Computed values

1. a-Si3N4 with 4.3 NH2/nm² and 4.3 NH/nm², reaction [C5H7O2]* + RuCpEt(CO)2 → [C5H7O2]Ru(C5H5)Et(CO)* + CO (RuCpEt(CO)2 = dicarbonyl(cyclopentadienyl)(ethyl)ruthenium) at a full inhibitor layer of acetylacetone (enol) (bound by Hacac + NH2* → C5H7O2* + NH3; 3.4 per nm²), cell footprint 1.16 nm², gas pressure set to 10 Pa: transition-state theory on HSE06-D3(BJ)//r2SCAN+rVV10 (remark: not checked against measurements; an unconfirmed saddle; its edge-sharing tetrahedra may be unusually reactive; one patch of a glass that a learned potential made; the slab has a lower form; with estimated vibrations) Arrhenius activation energy of the reaction from the adsorbed state at 250 °C 2.38 eV, log10 of the forward rate constant from the adsorbed state (s⁻¹) at 250 °C -11.6, decadic logarithm of the reverse reaction rate constant, k in s⁻¹, at 250 °C 6.9, base-10 logarithm of the reactive sticking coefficient, 250 °C -24.3
2. methylated a-SiO2 (SiOCH model) with 2.8 Si-CH3 and 1.4 OH per nm², reaction [C4H11O3Si]* + Ru(tmm)(CO)3 → [C4H11O3Si]Ru(tmm)(CO)2* + CO (Ru(tmm)(CO)3 = tricarbonyl(trimethylenemethane)ruthenium) at a full inhibitor layer of butyltrihydroxysilane (bound by Si(nBu)(OH)3 → SiC4H11O3* + H*; 2.8 per nm²), cell footprint 1.45 nm², gas pressure set to 10 Pa: transition-state theory on rev-vdW-DF2//r2SCAN+rVV10 (remark: not checked against measurements; an unconfirmed saddle; one patch of a glass that a learned potential made; the slab may have a lower form; with estimated vibrations) Arrhenius activation energy of the reaction from the adsorbed state at 250 °C 1.86 eV, log10 of the forward rate constant from the adsorbed state (s⁻¹) at 250 °C -4.9, decadic logarithm of the reverse reaction rate constant, k in s⁻¹, at 250 °C 8.3, base-10 logarithm of the reactive sticking coefficient, 250 °C -18.3